DFT results

[r²SCAN with semicore states] InGaZnO4 in a low-density amorphous state at 5.24 g/cm³, O atom (bonded to 1 In, 1 Ga and 1 Zn at 1.83 to 2.06 Å), defect-free, quenched sample 6 (remark: such values missed their lab check; a learned potential made the glass): C_Q (e²qQ/h) of ¹⁷O = 5.10 MHz